Computed values

When Tl₂HgSnS₄ in C2 is calculated with GLLB-SC, the computed electronic band gap is 2.81 eV. We ran HSE06 on the (001) surface of K2CdGeSe4 in I-42m (6.8 Å film) and found that its computed electronic band gap is 1.14 eV. We ran PBEsol on GdCu₂Si₂ (100) in I4/mmm (5.9-Å-thick slab) and found that its computed electronic band gap is 0.00 eV. We ran SG4 on a (001)-oriented film of TiGa₂ (~12 Å thick, outermost Ga replaced by In) and found that its computed electronic band gap is 0.00 eV.